r²SCAN gives Cu₄Al₃ [R3m] (remark: doubtful) a D(E) averaged from about 0.4 eV below to about 0.4 eV above E_F of 0.252 states/eV per atom. AM05 predicts that a neutral Hf vacancy (site 2 of 3) in Hf₃ZrC₂S₂ [P3m1] (32-atom supercell) has a D(E) averaged from about 0.4 eV below to about 0.4 eV above E_F of 0.236 states/eV per atom. r2SCAN+SOC predicts that a Mg substitutional on Al in FeSi-type PtAl (with 6.25% magnesium) has a D(E) averaged from about 0.4 eV below to about 0.4 eV above E_F of 0.260 states/eV per atom. optB88-vdW predicts that BaPt₄In₆ [I-42m] has a D(E) averaged from about 0.4 eV below to about 0.4 eV above E_F of 0.374 states/eV per atom. r2SCAN+rVV10 predicts that W substituting for Mo (14-fold site) in Mo5Cr4 [I4/mmm] (20% W) has a D(E) averaged from about 0.4 eV below to about 0.4 eV above E_F of 0.658 states/eV per atom. mBEEF gives BaMg₆Ag₂ [P4/mmm] a D(E) averaged from about 0.4 eV below to about 0.4 eV above E_F of 0.479 states/eV per atom. HSE06 gives a neutral native Zn interstitial in Sr₄PdZn₃ [Pmm2] (32-atom supercell) a D(E) averaged from about 0.4 eV below to about 0.4 eV above E_F of 0.548 states/eV per atom. HISS gives a neutral Mg-on-Sr antisite in Sr3MgP [Pm-3m] (40-atom cell) a D(E) averaged from about 0.4 eV below to about 0.4 eV above E_F of 0.671 states/eV per atom. rev-vdW-DF2 predicts that PtPdSe4 [C2/m] has a D(E) averaged from about 0.4 eV below to about 0.4 eV above E_F of 0.292 states/eV per atom. optB88-vdW predicts that a Ta substitutional on Nb in Nb₃Ir [Pm-3n] (substituted fraction x = 1/24) has a D(E) averaged from about 0.4 eV below to about 0.4 eV above E_F of 0.771 states/eV per atom. mBEEF predicts that a neutral Y vacancy (4-fold site) in Y3Al2 [P4/mbm] (30-atom cell) has a D(E) averaged from about 0.4 eV below to about 0.4 eV above E_F of 0.975 states/eV per atom. r²SCAN gives Ru₂ZnO₆ [P4₂/mnm] (remark: doubtful: the average over energy may be far from the value at the Fermi level itself, and can even change the other way) a D(E) averaged from about 0.4 eV below to about 0.4 eV above E_F of 0.558 states/eV per atom. LDA predicts that a neutral B interstitial in LaAg5 [F-43m] (24-atom cell) has a D(E) averaged from about 0.4 eV below to about 0.4 eV above E_F of 0.473 states/eV per atom. r²SCAN gives MgRuCoGe [F-43m] a D(E) averaged from about 0.4 eV below to about 0.4 eV above E_F of 0.541 states/eV per atom. HISS predicts that a neutral Mo vacancy (site 2 of 5) in WMo₁₄Al [P4/mmm] (32-atom supercell) has a D(E) averaged from about 0.4 eV below to about 0.4 eV above E_F of 0.507 states/eV per atom. vdW-DF3-opt2 gives an In substitutional on Ge (next to 3 Ge, 5 Mo and 2 Si) in Mo₃Ge₄Si₂ [C2/m] (substituted fraction x = 1/12) a D(E) averaged from about 0.4 eV below to about 0.4 eV above E_F of 0.264 states/eV per atom. HSE06 predicts that a Sb substitutional on Mo in TaMoN [P4/nmm] (with 6.25% antimony) has a D(E) averaged from about 0.4 eV below to about 0.4 eV above E_F of 0.197 states/eV per atom. r²SCAN predicts that Ti₅CrC₂N₄ [P1] has a D(E) averaged from about 0.4 eV below to about 0.4 eV above E_F of 0.330 states/eV per atom, a near-E_F spin polarization of -4.11 % and a highest spin moment of any atom of 2.288 μB. PBEsol predicts that V₅Ni [C2/m] has a D(E) averaged from about 0.4 eV below to about 0.4 eV above E_F of 1.196 states/eV per atom. PBEsol predicts that a Cu substitutional on Ir in Zr₂IrCo₃ [R-3m] (substituted fraction x = 1/4) (remark: doubtful: it relaxed to a cell whose proportions differ from the given one's by over 8%) has a D(E) averaged from about 0.4 eV below to about 0.4 eV above E_F of 1.185 states/eV per atom, a near-E_F spin polarization of -3.44 %, a total magnetization of the cell of 1.067 μB and a highest spin moment of any atom of 0.122 μB. LDA predicts that Cd substituting for Ca in CaRhGe3 [I4mm] (1 in 5) has a D(E) averaged from about 0.4 eV below to about 0.4 eV above E_F of 0.377 states/eV per atom. PBEsol predicts that a neutral Ta antisite on the Ti site in TiTaMo₄ [Cmmm] (36-atom supercell) has a D(E) averaged from about 0.4 eV below to about 0.4 eV above E_F of 0.589 states/eV per atom. MGGAC gives a neutral Sc vacancy (site 2 of 2) in Sc₆Sb₃AsSe₂ [C2/m] (36-atom supercell) a D(E) averaged from about 0.4 eV below to about 0.4 eV above E_F of 0.247 states/eV per atom. r2SCAN+D3(BJ)-ATM gives a Li substitutional on Ag in NbAgIn₂ [P4/mmm] (substituted fraction x = 1/8) a D(E) averaged from about 0.4 eV below to about 0.4 eV above E_F of 0.309 states/eV per atom. HSE06 gives ZrAuCu [P-6m2] a D(E) averaged from about 0.4 eV below to about 0.4 eV above E_F of 0.514 states/eV per atom. optB88-vdW gives a Ta substitutional on Nb in NbMoAl₆ [C2/m] (substituted fraction x = 1/4) a D(E) averaged from about 0.4 eV below to about 0.4 eV above E_F of 0.317 states/eV per atom, a near-E_F spin polarization of 11.16 %, a total magnetization of the cell of 2.014 μB and a highest spin moment of any atom of 0.409 μB. HSE12s gives a neutral Mo vacancy (site 2 of 4) in W₅Mo₇ [P2/m] (24-atom supercell) a D(E) averaged from about 0.4 eV below to about 0.4 eV above E_F of 0.443 states/eV per atom. HISS predicts that a neutral Rh-on-Al antisite in Ca2RhAl3 [R-3m] (24-atom cell) has a D(E) averaged from about 0.4 eV below to about 0.4 eV above E_F of 0.408 states/eV per atom. r²SCAN gives La₄BiAs₂Se [P2/m] a D(E) averaged from about 0.4 eV below to about 0.4 eV above E_F of 0.316 states/eV per atom. r2SCAN+rVV10+SOC predicts that an Al substitutional on Cd in Cs₂Cd₂AsBi [P4mm] (substituted fraction x = 1/8) has a D(E) averaged from about 0.4 eV below to about 0.4 eV above E_F of 0.119 states/eV per atom. HSEsol gives a S substitutional on B in ZrFe₃B₂ [P6/mmm] (substituted fraction x = 1/12) a D(E) averaged from about 0.4 eV below to about 0.4 eV above E_F of 0.442 states/eV per atom, a near-E_F spin polarization of 13.06 %, a total magnetization of the cell of 40.06 μB and a highest spin moment of any atom of 2.623 μB. HSE06 gives a neutral Zr vacancy in ZrAg₂In [Fm-3m] (32-atom supercell) a D(E) averaged from about 0.4 eV below to about 0.4 eV above E_F of 0.278 states/eV per atom.